According to revTPSS, hafnium substituting for niobium in VTaNbC3 [#156] (1 in 4) (remark: doubtful: the cells may differ in a second way, such as a distortion that only some of them made, so their differences needn't come from the stated change) has an electronic DOS in a window of about ±0.4 eV centered on the Fermi energy of 0.362 states/eV per atom. At the AM05 level, In3P2As [I4/mmm] shows an electronic DOS in a window of about ±0.4 eV centered on the Fermi energy of 0.497 states/eV per atom. At the GFN1-xTB (tight binding) level, a neutral vacant silicon site (3-fold site) in Si2CGe [#186] (32-atom cell) shows an electronic DOS in a window of about ±0.4 eV centered on the Fermi energy of 0.183 states/eV per atom. According to rev-vdW-DF2, Ta12S12AsSe11 [#157] (remark: doubtful) has an electronic DOS in a window of about ±0.4 eV centered on the Fermi energy of 0.660 states/eV per atom.